DFT results

Ca₃SnF₂ in Cmcm by DFT-PBEsol → calculated minimum direct energy gap 1.012 eV
RbInO₂ in R-3m by DFT (LDA) (remark: doubtful: it includes the strain energy of another functional's geometry) → formation energy from the elements -1.82 eV atom⁻¹
Au₂Cu in I4/mmm by MS2 → mean density of states in a window of roughly ±0.2 eV centred on EF 0.306 states/eV per atom, mean magnitude of the group velocity on the Fermi surface 10.43 10⁵ m/s
ordered MgS₀.₅Te₀.₅ in P3m1, ε_biax = +1.5% in the (0001) plane by DFT-r2SCAN → out-of-plane strain normal to (0001) -1.276 %